- SbSI [Pnma], Se atom occupying an I lattice site, 1 in 8: PBE+D3(BJ) lattice constant a 8.403 Å, lattice constant b 4.034 Å, lattice constant c 10.02 Å, mean distance from the doped site to its 2 nearest neighbours 2.776 Å, change in volume per atom -1.804 %
- TaAl3 [Pm-3m], Fe atom occupying an Al lattice site, 1 in 24: DFT (PBE) lattice constant a 3.982 Å, mean distance from the doped site to its 12 nearest neighbours 2.757 Å, change in volume per atom -1.286 %
- ZrTe2 [P-3m1]: PBE+D3(BJ) lattice constant a 3.876 Å, lattice constant c 6.538 Å, density 6.762 g/cm³, mean distance to the nearest neighbour 2.887 Å, mean spacing of the layers 6.538 Å [experiment: a = 3.95, c = 6.63 Å (octahedral coordination), density 6.38 g/cm³]
- NbC [I4/mmm], S substituting for C, under +1.6% of biaxial strain in the (001) plane, 12.5% S: DFT (PBEsol) lattice constant a 3.196 Å, lattice constant c 4.533 Å, mean distance from the doped site to its 6 nearest neighbours 2.436 Å, change in volume per atom 2.553 %